DFT-r2SCAN gives a sheet of GeSe a conduction band minimum below the vacuum level of 3.2 eV.